{"compound": "3C-carborundum", "space_group": "#216", "method": "DFT-PBE", "energy relative to the P3m1 structure [meV/atom]": 0.39}